Computed values

When the (10-11) facet of Na2ThAs2 (P-3m1) (d_slab = 6.9 Å) is calculated with r²SCAN+SOC, the IP is 3.12 eV.